Simulation summary

HSE run on RuBiO4 in P21/c, (001) surface, 3.7 Å film finished: calculated band gap E_g = 0.0 eV
GGA-PBEsol run on Ir2Sn3 in C2/c, (010) surface, 9.0 Å film finished: density of electronic states g(E) within roughly 0.2 eV on either side of the Fermi level = 0.408 states/eV per atom
HSE12s run on Ba2SiO4 in P21/m, (010) surface, 11.4 Å film (remark: doubtful: it includes the strain energy of another functional's geometry) finished: γ_surf = 0.6 J m-2
r²SCAN run on La2Pd4As3Te in C222, Si substituting for As (5-fold site), 1 in 9 finished: density of electronic states g(E) within roughly 0.4 eV on either side of the Fermi level = 0.403 states/eV per atom
GGA-PBEsol run on ScCr2Ga4(101) surface in I4/mmm, No. 139, film thickness 3.9 Å finished: work function φ = 4.6 eV
r²SCAN run on Ra2MgMoO6 in Fm-3m, neutral Ra vacancy, 30-atom cell (remark: doubtful) finished: calculated largest gap near E_F = 2.340 eV
optPBE-vdW run on B2 CoFe in Pm-3m, No. 221, Ir-for-Co substitution, 1-in-16 replacement (remark: doubtful: it includes the strain energy of another functional's geometry) finished: energy of substitution = 0.2 eV
optB86b-vdW run on HfTaSe in P4/nmm, No. 129, W-for-Ta substitution, 1-in-8 replacement finished: density of electronic states g(E) within roughly 0.4 eV on either side of the Fermi level = 0.524 states/eV per atom
HSE run on Mo2Ga2C in P63/mmc, No. 194 finished: density of electronic states g(E) within roughly 0.4 eV on either side of the Fermi level = 0.318 states/eV per atom
HSE run on Mg3PtAu2 in P4/mmm finished: calculated band gap E_g = 0.0 eV
HSE12s run on Sc3Zn2Ga(11-20) surface in P-3m1, No. 164, film thickness 4.7 Å finished: density of electronic states g(E) within roughly 0.2 eV on either side of the Fermi level = 0.944 states/eV per atom
PET-OMat-S+D3(BJ) (machine-learned potential) run on HfZr2SnSe8 in P-3m1, No. 164, Nb-for-Hf substitution, 1-in-4 replacement finished: energy of substitution = 2.1 eV
r²SCAN+rVV10 run on ordered Sn0.5Ge0.5O in Pc, No. 7 finished: theoretical density = 5.385 g/cm^3, ⟨d_NN⟩ = 1.961 Å, unit cell dimension a = 4.893 Å, b-axis lattice constant = 5.460 Å, c-axis lattice parameter = 5.157 Å, β (conventional cell) = 91.49 degrees
r²SCAN run on CoCu2Al(11-20) surface in R3m, No. 160, film thickness 7.8 Å (remark: doubtful) finished: work function φ = 4.4 eV
r²SCAN+rVV10 run on CoCuAl6 in Pmmm, No. 47, neutral antisite Cu on the Co sublattice, 32 atoms per supercell, pure elements as reference finished: ΔE_f = 0.5 eV
r²SCAN+D3(BJ) run on KNaZnSe2 in C2/c, No. 15 finished: calculated band gap E_g = 2.5 eV
r²SCAN run on LaAsS in Pnma, No. 62 finished: cell volume per atom = 24 Å3/atom
r²SCAN run on NaAuGe in Imm2, No. 44, neutral Au vacancy defect, 24-atom simulation cell finished: mean outward displacement of first-shell atoms from the defect site = 0.095 Å, maximum displacement of a host atom from its unrelaxed position = 0.128 Å
r²SCAN+rVV10 run on GeSb4STe6 in P-3m1, No. 164, Bi-for-Sb substitution (next to 6 Te), 1-in-12 replacement finished: energy of substitution = -0.3 eV
vdW-DF2 run on W3RhB3 in Cmcm, No. 63 finished: density of electronic states g(E) within roughly 0.4 eV on either side of the Fermi level = 0.414 states/eV per atom
GGA-PBEsol run on Co4Pt5Ni4 in I4/m, (100) surface, 9.4 Å film finished: work function φ = 4.9 eV
MACE-MPA-0 (machine-learned potential) run on CsCO3 in R-3c, No. 167 (remark: doubtful: it relaxed to a cell whose proportions differ from the given one's by over 8%; without LO-TO splitting) finished: ω_max(Γ) = 1337 cm^-1
WC run on Ge7S3Se2Te2 in P1, No. 1, As-for-Te substitution (site 2 of 2), 1-in-4 replacement finished: calculated HOMO-LUMO gap = 0.000 eV
GGA-PBEsol run on Y2ScZn in P4mm, No. 99 finished: formation energy = -0.2 eV atom⁻¹
r²SCAN run on CuHfP2 in P4/nmm, No. 129, Co-for-Cu substitution, 1-in-8 replacement finished: energy of substitution = -0.4 eV
HSE run on InAl2P2As in I-4m2 finished: unit cell dimension a = 4.015 Å, c-axis lattice parameter = 17.07 Å, theoretical density = 3.690 g/cm^3, ⟨d_NN⟩ = 2.427 Å, minimum nearest-neighbour distance = 2.392 Å
HSE run on HfZrMo, (100) surface slab, around 8 angstroms thick, outermost zirconium swapped out for niobium finished: work function φ = 3.4 eV
r²SCAN run on Mg4La2PtAg(010) surface in Amm2, No. 38, film thickness 6.6 Å finished: density of electronic states g(E) within roughly 0.2 eV on either side of the Fermi level = 0.664 states/eV per atom
LDA run on VCo3Ga2(101) surface in P4/mmm, No. 123, film thickness 10.4 Å (remark: doubtful: it includes the strain energy of another functional's geometry) finished: γ_surf = 2.6 J m-2
BEEF-vdW run on CaLaAgSi3 in Fmmm, Al substituting for Si (site 1 of 2), 1 in 12 finished: density of electronic states g(E) within roughly 0.4 eV on either side of the Fermi level = 0.374 states/eV per atom
GGA-PBEsol run on CaMg5Cu2 in Immm, No. 71 finished: B_0 = 43 GPa
r²SCAN run on Zr7TiN8 in P4/mmm, neutral B interstitial, 32-atom cell, from the pure elements finished: ΔE_f = 3.2 eV